Computed values

According to hybrid DFT (HSE06), Sc_{Mg} in MgO (lowest-energy configuration for each charge state) (remark: the supercell may bias an open shell's anisotropy; not checked against measurements) has a change in formation energy at a hydrostatic volume change of -1.5% (charge 0) of 101 meV, a change in formation energy at a hydrostatic volume change of +1.5% (charge 0) of -97 meV, a change in formation energy at -2% biaxial strain in the (001) plane in the most favourable orientation (charge 0) of 176 meV, a change in formation energy at +2% biaxial strain in the (001) plane in the most favourable orientation (charge 0) of -217 meV, a change in formation energy at -1% strain under uniaxial stress along [110] in the most favourable orientation (charge 0) of 36 meV and a change in formation energy at +1% strain under uniaxial stress along [110] in the most favourable orientation (charge 0) of -59 meV.

According to hybrid DFT (HSE06), Mg on Hf's site next to Si on Hf's site in HfO2 (space group Pca21) (in its lowest form at each charge) (remark: the supercell may bias an open shell's anisotropy; not checked against measurements) has a change in formation energy at a hydrostatic volume change of -1.5% (charge -3, Fermi level at the valence band top) of 136 meV, a change in formation energy at a hydrostatic volume change of +1.5% (charge -3, Fermi level at the valence band top) of -143 meV, a change in formation energy at -2% biaxial strain in the (001) plane (charge -3, Fermi level at the valence band top) of 91 meV, a change in formation energy at +2% biaxial strain in the (001) plane (charge -3, Fermi level at the valence band top) of -313 meV, a change in formation energy at -1% strain under uniaxial stress along [100] (charge -3, Fermi level at the valence band top) of -24 meV and a change in formation energy at +1% strain under uniaxial stress along [100] (charge -3, Fermi level at the valence band top) of 10 meV.

At the hybrid DFT (HSE06) level, Alᵢ in AlN (lowest-energy configuration for each charge state) (remark: not checked against measurements) shows a change in formation energy at a hydrostatic volume change of -1.5% (charge +3, Fermi level at the valence band top) of 186 meV, a change in formation energy at a hydrostatic volume change of +1.5% (charge +3, Fermi level at the valence band top) of -183 meV, a change in formation energy at -2% biaxial strain in the (001) plane (charge +3, Fermi level at the valence band top) of -78 meV, a change in formation energy at +2% biaxial strain in the (001) plane (charge +3, Fermi level at the valence band top) of 102 meV, a change in formation energy at -1% strain under uniaxial stress along [100] in the most favourable orientation (charge +3, Fermi level at the valence band top) of -44 meV and a change in formation energy at +1% strain under uniaxial stress along [100] in the most favourable orientation (charge +3, Fermi level at the valence band top) of 17 meV.

At the hybrid DFT (HSE06) level, B on Si's site next to Ga on Si's site in diamond cubic Si (space group Fd-3m) (in its lowest form at each charge) shows a change in formation energy at a hydrostatic volume change of -1.5% (charge -1, Fermi level at the valence band top) of -121 meV, a change in formation energy at a hydrostatic volume change of +1.5% (charge -1, Fermi level at the valence band top) of 112 meV, a change in formation energy at -2% biaxial strain in the (001) plane in the most favourable orientation (charge -1, Fermi level at the valence band top) of -347 meV, a change in formation energy at +2% biaxial strain in the (001) plane in the most favourable orientation (charge -1, Fermi level at the valence band top) of -13 meV, a change in formation energy at -1% strain under uniaxial stress along [110] in the most favourable orientation (charge -1, Fermi level at the valence band top) of -147 meV and a change in formation energy at +1% strain under uniaxial stress along [110] in the most favourable orientation (charge -1, Fermi level at the valence band top) of -12 meV.

At the hybrid DFT (HSE06) level, Rh_{Ga} in GaInO₄Zn (space group P2/m) (no cation disorder, lowest-energy defect geometry at each charge) (remark: not checked against measurements) shows a change in formation energy at a hydrostatic volume change of -1.5% (charge +2, Fermi level at the valence band top) of 136 meV, a change in formation energy at a hydrostatic volume change of +1.5% (charge +2, Fermi level at the valence band top) of -131 meV, a change in formation energy at -2% biaxial strain in the (001) plane (charge +2, Fermi level at the valence band top) of -52 meV, a change in formation energy at +2% biaxial strain in the (001) plane (charge +2, Fermi level at the valence band top) of 5 meV, a change in formation energy at -1% strain under uniaxial stress along [100] (charge +2, Fermi level at the valence band top) of 15 meV and a change in formation energy at +1% strain under uniaxial stress along [100] (charge +2, Fermi level at the valence band top) of -19 meV.

According to hybrid DFT (HSE06), Ge_{Al} in corundum (Al₂O₃) (lowest-energy configuration for each charge state) (remark: not checked against measurements) has a change in formation energy at a hydrostatic volume change of -1.5% (charge -1, Fermi level at the valence band top) of 301 meV, a change in formation energy at a hydrostatic volume change of +1.5% (charge -1, Fermi level at the valence band top) of -297 meV, a change in formation energy at -2% biaxial strain in the (001) plane (charge -1, Fermi level at the valence band top) of 726 meV, a change in formation energy at +2% biaxial strain in the (001) plane (charge -1, Fermi level at the valence band top) of -933 meV, a change in formation energy at -1% strain under uniaxial stress along [100] (charge -1, Fermi level at the valence band top) of 122 meV and a change in formation energy at +1% strain under uniaxial stress along [100] (charge -1, Fermi level at the valence band top) of -170 meV.

According to hybrid DFT (HSE06), Nᵢ in low quartz (O₂Si) (lowest-energy configuration for each charge state) (remark: not checked against measurements) has a change in formation energy at a hydrostatic volume change of -1.5% (charge -1, Fermi level at the valence band top) of -22 meV, a change in formation energy at a hydrostatic volume change of +1.5% (charge -1, Fermi level at the valence band top) of 30 meV, a change in formation energy at -2% biaxial strain in the (001) plane (charge -1, Fermi level at the valence band top) of 23 meV, a change in formation energy at +2% biaxial strain in the (001) plane (charge -1, Fermi level at the valence band top) of 33 meV, a change in formation energy at -1% strain under uniaxial stress along [100] in the most favourable orientation (charge -1, Fermi level at the valence band top) of -31 meV and a change in formation energy at +1% strain under uniaxial stress along [100] in the most favourable orientation (charge -1, Fermi level at the valence band top) of -70 meV.

At the hybrid DFT (HSE06) level, the Oᵢ–Oᵢ complex in β-N₄Si₃ (lowest-energy configuration for each charge state) (remark: the supercell may bias an open shell's anisotropy; not checked against measurements) shows a change in formation energy at a hydrostatic volume change of -1.5% (charge -1, Fermi level at the valence band top) of 277 meV, a change in formation energy at a hydrostatic volume change of +1.5% (charge -1, Fermi level at the valence band top) of -280 meV, a change in formation energy at -2% biaxial strain in the (001) plane (charge -1, Fermi level at the valence band top) of 603 meV, a change in formation energy at +2% biaxial strain in the (001) plane (charge -1, Fermi level at the valence band top) of -640 meV, a change in formation energy at -1% strain under uniaxial stress along [100] in the most favourable orientation (charge -1, Fermi level at the valence band top) of 35 meV and a change in formation energy at +1% strain under uniaxial stress along [100] in the most favourable orientation (charge -1, Fermi level at the valence band top) of -153 meV.

At the hybrid DFT (HSE06) level, F_{O} in anatase O₂Ti (space group I4₁/amd) (lowest-energy configuration for each charge state) (remark: not checked against measurements) shows a change in formation energy at a hydrostatic volume change of -1.5% (charge +1, Fermi level at the valence band top) of 40 meV, a change in formation energy at -2% biaxial strain in the (001) plane (charge +1, Fermi level at the valence band top) of 4 meV and a change in formation energy at -1% strain under uniaxial stress along [100] in the most favourable orientation (charge +1, Fermi level at the valence band top) of -2 meV.

At the hybrid DFT (HSE06) level, the C_{O}–Si_{Hf} complex in ordered Hf₀.₅Zr₀.₅O₂ (space group Pc) (ordered alloy, ground-state structure in each charge state) (remark: not checked against measurements) shows a change in formation energy at a hydrostatic volume change of -1.5% (charge -2, Fermi level at the valence band top) of 181 meV, a change in formation energy at a hydrostatic volume change of +1.5% (charge -2, Fermi level at the valence band top) of -178 meV, a change in formation energy at -2% biaxial strain in the (001) plane (charge -2, Fermi level at the valence band top) of 320 meV, a change in formation energy at +2% biaxial strain in the (001) plane (charge -2, Fermi level at the valence band top) of -404 meV, a change in formation energy at -1% strain under uniaxial stress along [100] (charge -2, Fermi level at the valence band top) of 18 meV and a change in formation energy at +1% strain under uniaxial stress along [100] (charge -2, Fermi level at the valence band top) of -32 meV.

At the hybrid DFT (HSE06) level, S on O's site in monoclinic ZrO2 (space group P21/c) (in its lowest form at each charge) (remark: not checked against measurements) shows a change in formation energy at a hydrostatic volume change of -1.5% (charge +2, Fermi level at the valence band top) of 124 meV, a change in formation energy at a hydrostatic volume change of +1.5% (charge +2, Fermi level at the valence band top) of -156 meV, a change in formation energy at -2% biaxial strain in the (001) plane (charge +2, Fermi level at the valence band top) of 305 meV, a change in formation energy at +2% biaxial strain in the (001) plane (charge +2, Fermi level at the valence band top) of -378 meV, a change in formation energy at -1% strain under uniaxial stress along [100] (charge +2, Fermi level at the valence band top) of 1 meV and a change in formation energy at +1% strain under uniaxial stress along [100] (charge +2, Fermi level at the valence band top) of -7 meV.

According to hybrid DFT (HSE06), the Va_{O}–Va_{O} complex in rutile GeO₂ (lowest-energy configuration for each charge state) (remark: the supercell may bias an open shell's anisotropy; a charge isn't stable at this strain; not checked against measurements) has a change in formation energy at a hydrostatic volume change of -1.5% (charge +1, Fermi level at the valence band top) of 118 meV, a change in formation energy at -2% biaxial strain in the (001) plane (charge +1, Fermi level at the valence band top) of 385 meV and a change in formation energy at -1% strain under uniaxial stress along [100] (charge +1, Fermi level at the valence band top) of 55 meV.

At the DFT-PBEsol level, Va_{Si} in CaF2-type CoSi₂ (remark: not checked against measurements) shows a change in formation energy at a hydrostatic volume change of -1.5% of -102 meV, a change in formation energy at a hydrostatic volume change of +1.5% of 85 meV, a change in formation energy at -2% biaxial strain in the (001) plane of -144 meV, a change in formation energy at +2% biaxial strain in the (001) plane of 56 meV, a change in formation energy at -1% strain under uniaxial stress along [100] of -19 meV and a change in formation energy at +1% strain under uniaxial stress along [100] of 11 meV.

According to hybrid DFT (HSE06), Bi_{In} in cubic In₂O₃ (lowest-energy configuration for each charge state) (remark: not checked against measurements) has a change in formation energy at a hydrostatic volume change of -1.5% (charge +2, Fermi level at the valence band top) of 69 meV, a change in formation energy at a hydrostatic volume change of +1.5% (charge +2, Fermi level at the valence band top) of -68 meV, a change in formation energy at -2% biaxial strain in the (001) plane in the most favourable orientation (charge +2, Fermi level at the valence band top) of 165 meV, a change in formation energy at +2% biaxial strain in the (001) plane in the most favourable orientation (charge +2, Fermi level at the valence band top) of -32 meV, a change in formation energy at -1% strain under uniaxial stress along [110] in the most favourable orientation (charge +2, Fermi level at the valence band top) of 10 meV and a change in formation energy at +1% strain under uniaxial stress along [110] in the most favourable orientation (charge +2, Fermi level at the valence band top) of -26 meV.

At the hybrid DFT (HSE06) level, the Va_{B}–Va_{N} complex in BN (space group F-43m) (lowest-energy configuration for each charge state) (remark: not checked against measurements) shows a change in formation energy at a hydrostatic volume change of -1.5% (charge -1, Fermi level at the valence band top) of -52 meV, a change in formation energy at a hydrostatic volume change of +1.5% (charge -1, Fermi level at the valence band top) of 32 meV, a change in formation energy at +2% biaxial strain in the (001) plane in the most favourable orientation (charge -1, Fermi level at the valence band top) of -256 meV, a change in formation energy at -1% strain under uniaxial stress along [110] in the most favourable orientation (charge -1, Fermi level at the valence band top) of -157 meV and a change in formation energy at +1% strain under uniaxial stress along [110] in the most favourable orientation (charge -1, Fermi level at the valence band top) of -67 meV.

According to hybrid DFT (HSE06), Pt_{Ga} in beta-Ga₂O₃ (lowest-energy configuration for each charge state) (remark: the supercell may bias an open shell's anisotropy; not checked against measurements) has a change in formation energy at a hydrostatic volume change of -1.5% (charge 0) of 103 meV, a change in formation energy at a hydrostatic volume change of +1.5% (charge 0) of -100 meV, a change in formation energy at -2% biaxial strain in the (001) plane (charge 0) of 210 meV, a change in formation energy at +2% biaxial strain in the (001) plane (charge 0) of -219 meV, a change in formation energy at -1% strain under uniaxial stress along [100] (charge 0) of -1 meV and a change in formation energy at +1% strain under uniaxial stress along [100] (charge 0) of 2 meV.